Simulation summary

Compound & Space group & Case & Theory & Optical constant n of the film at a wavelength of 193 nm & Thin-film extinction coefficient (k) at λ = 193 nm \\
\hline
O4VZn2 & No. 74 & gap: G0W0, wavelength: 193, period: 100, width: 30, height: 150 & r2SCAN with the gap of VASP's G0W0 from r2SCAN, with independent particles & 2.37 & 0.90 \\